Formula	Space group	Theory	Result
Mo3 Rh1	Pm$\bar{3}$n	AM05	mean density of states in a window of roughly ±0.2 eV centred on E$_F$ 1.305 states/eV per atom
VRuCo2	P4/mmm	LDA (VWN)	mean density of states in a window of roughly ±0.2 eV centred on E$_F$ 1.004 states/eV per atom; ⟨v$_F$⟩ 3.279 10⁵ m/s